Computed values

free-standing (100) slab of tetragonal (P42/nmc) Hf₀.₅Zr₀.₅O₂ with 8 cation layers, indexed with a = 3.6 Å, b = 3.6 Å, c = 5.2 Å, alternating Hf/Zr layers, coverage of 1 HF per 37 Å² surface cell on each side / HSE06 on r2SCAN+rVV10 geometries (remark: not checked against measurements; it may have no barrier to the lower form; sensitive to the arrangement of H; only metastable; the k-mesh can miss a band edge) / ionisation energy (mean of both faces): 8.30 eV / electron affinity (mean of both faces): 2.54 eV / computed band gap (counting any surface states): 5.8 eV